First-principles data

1. amorphous InGaZnO4 of low density (5.24 g/cm³), In atom (bonded to 6 O; 3.83 Å from the defect) at an O vacancy (charge 0; the missing O was bonded to 2 In, 1 Ga and 1 Zn; nearest metals Ga at 1.6 Å, Zn at 1.7 Å, In at 2.5 Å, In at 3.2 Å and Ga at 3.8 Å): LAK on r2SCAN geometries (remark: such values missed their lab check, which had only other elements; a learned potential made the glass) quadrupole coupling constant C_Q of ¹¹⁵In 241 MHz